DFT results

- a-HfO₂ with a surface OH coverage of 6.7 per nm², reaction O-H* + ZnEt2 → O-ZnEt* + C2H6 (ZnEt2 = diethylzinc) at a full inhibitor layer of aniline (bound by aniline + OH* → C6H6N* + H2O; 4.2 per nm²), less one molecule per cell,, 1.19 nm² cell: ωB97M-V//r²SCAN+rVV10 (remark: not checked against measurements; one patch of a glass that a learned potential made) transition-state energy relative to the separated reactants -0.19 eV, ΔE‡ (from the adsorbed state) 0.70 eV, increase in TS energy caused by the inhibitor, relative to the uninhibited surface, each at its best site 0.08 eV, reaction energy before product desorption, relative to the separated reactants -1.88 eV, ΔE_rxn (separated reactants → separated products) -1.71 eV
- a-MoO₃ surface (4.1 OH nm⁻²) representing the native oxide of molybdenum, tetrakis(dimethylamido)hafnium adsorbed on a full inhibitor layer of butylphosphonic acid (bound by BuPO3H2 + OH* → PC4H10O3* + H2O; 3.4 per nm²), less one molecule per cell,, 1.46 nm² cell: transition-state theory on HSE06-D3(BJ)//r²SCAN+rVV10 (remark: not checked against measurements; its electronic state is in doubt; may be too low, as electrons probably enter the slab's coarsely sampled conduction band; one patch of a glass that a learned potential made; the reference layer relaxed to a lower form; with estimated vibrations) Arrhenius parameter Ea of molecular desorption at 250 °C 1.47 eV, log10(k_des/s⁻¹) for molecular desorption at 150 °C 2.8, log10(k_des/s⁻¹) for molecular desorption at 250 °C 6.2, log10(k_des/s⁻¹) for molecular desorption at 350 °C 8.5
- amorphous WO3 with 4.1 OH per nm² (a model of tungsten's native oxide), carrying the product of O-H* + Ru(dmpd)2 → O-Ru(dmpd)* + Hdmpd, reaction Ru(dmpd)* + H2 → RuH* + Hdmpd, 1.46 nm² cell: r²SCAN+rVV10 (remark: one patch of a glass that a learned potential made; the precursor's own reaction is doubtful) Bader partial charge on the reacting Ru atom in the transition-state structure 0.95 e
- clean (100) surface of TiN, reaction C4H11O3Si* + H2 → Si(nBu)(OH)3 + H* at a full inhibitor layer of butyltrihydroxysilane (bound by Si(nBu)(OH)3 → SiC4H11O3* + ½ H2; 5.6 per nm²), 1.78 nm² cell: rev-vdW-DF2//r²SCAN+rVV10 (remark: r2SCAN+rVV10 missed its lab check on layers' densities and losses) reaction energy before product desorption, relative to the separated reactants 2.40 eV, ΔE_rxn (separated reactants → separated products) 2.70 eV, energy required to desorb the gaseous product 0.29 eV
- Si(110) surface with each topmost Si atom capped by one hydrogen atom, reaction RuCp2 → Ru(C5H5)* + C5H5* (opening one of the surface's Si-Si bonds; RuCp2 = bis(cyclopentadienyl)ruthenium), 1.25 nm² cell: optB88-vdW//r²SCAN+rVV10 (remark: r2SCAN+rVV10 missed its lab check on barriers; from a constrained structure, not a true saddle) ΔE‡ (from the adsorbed state) 3.24 eV, transition-state energy relative to the separated reactants 2.69 eV
- clean (100) facet of Cu, reaction Hf(NMe2)4 → C8H23HfN4* + H* (by C-H scission; Hf(NMe2)4 = tetrakis(dimethylamido)hafnium) at a full inhibitor layer of aniline (bound by aniline → C6H6N* + ½ H2; 3.9 per nm²), 1.01 nm² cell, gas at 10 Pa: transition-state theory on r²SCAN+rVV10 (remark: not checked against measurements; assumes that the H is carried off; with estimated vibrations) log10 of the net rate per site in s⁻¹ at 150 °C, ignoring competing reactions -18.6, log10 of the net rate per site in s⁻¹ at 250 °C, ignoring competing reactions -16.1, log10 of the net rate per site in s⁻¹ at 350 °C, ignoring competing reactions -14.4
- clean (0001) facet of Ru, reaction Ru(acac)3 → C15H20O6Ru* + H* (by C-H scission; Ru(acac)3 = tris(acetylacetonato)ruthenium), 1.57 nm² cell: optB88-vdW//r²SCAN+rVV10 (remark: not checked against measurements) reaction energy to the adsorbed products relative to the separated reactants (annealed surface) -3.51 eV
- alpha-cristobalite SiO₂(101) with 4.9 surface hydroxyls per nm² present as single silanols, bis(cyclopentadienyl)ruthenium adsorbed, 1.63 nm² cell: transition-state theory on ωB97M-V//r²SCAN+rVV10 (remark: not checked against measurements) Arrhenius parameter Ea of molecular desorption at 250 °C 0.74 eV, log10(k_des/s⁻¹) for molecular desorption at 150 °C 7.7, log10(k_des/s⁻¹) for molecular desorption at 250 °C 9.4, log10(k_des/s⁻¹) for molecular desorption at 350 °C 10.5, log10(k_des/s⁻¹) for molecular desorption at 450 °C 11.3
- amorphous InGaZnO4 with 6.9 OH per nm², reaction Ru(PhEt)(Et-chd) → Ru(PhEt)* + Et-chd (Ru(PhEt)(Et-chd) = (1-ethyl-1,4-cyclohexadiene)(ethylbenzene)ruthenium), 1.16 nm² cell: HSE06-D3(BJ)//r²SCAN+rVV10 (remark: r2SCAN+rVV10 missed its lab check on barriers; a lower path may exist; one patch of a glass that a learned potential made; the saddle may be that of another motion; the slab has a lower form) transition-state energy relative to the separated reactants 0.33 eV
- H/Si₀.₅Ge₀.₅(100)-(2×1) (two H per dimer, one on each atom), reaction Ge-H* + Ru(EtCp)2 → Ge-Ru(EtCp)* + EtCpH (Ru(EtCp)2 = bis(ethylcyclopentadienyl)ruthenium), 1.22 nm² cell: r²SCAN+rVV10 (remark: one random arrangement of the alloy) H–C separation at the saddle point for the bond that forms 1.14 angstrom, Ru–Ge separation at the saddle point for the bond that forms 3.95 angstrom, dTS(Ge–H) of the bond cleaved in the reaction 2.99 angstrom, Ru-C interatomic distance at the TS geometry (min. of 5 bonds broken in the reaction) 2.19 angstrom, longest of the 5 scissile Ru–C bond lengths in the TS geometry 2.33 angstrom, lower bound on the magnitude of the imaginary vibrational frequency at the transition state 317 cm⁻¹
- clean (110) facet of Mo, reaction C7H15F3NSi* → CH2* + C6H13F3NSi* at a full inhibitor layer of (dimethylamino)dimethyl(3,3,3-trifluoropropyl)silane (bound by SiMe2(C2H4CF3)(NMe2) → SiC7H15NF3* + ½ H2; 2.0 per nm²), 1.54 nm² cell: transition-state theory on rev-vdW-DF2//r²SCAN+rVV10 (remark: r2SCAN+rVV10 missed its lab check on layers' densities and losses; the products may lie far above their lowest places; the reference surface relaxed to a lower form; with estimated vibrations) common logarithm of the rate coefficient for the reverse process (per second) at 250 °C 7.7
- clean (110) facet of W, NH3 adsorbed on a full inhibitor layer of butanethiol (bound by BuSH → C4H9S* + ½ H2; 6.1 per nm²), 1.48 nm² cell, gas at 10 Pa: transition-state theory on rev-vdW-DF2//r²SCAN+rVV10 (remark: r2SCAN+rVV10 missed its lab check on layers' densities and losses; includes a rearrangement of the surface) base-10 logarithm of the equilibrium fractional coverage of the intact adsorbate at 250 °C, without reactions -12.4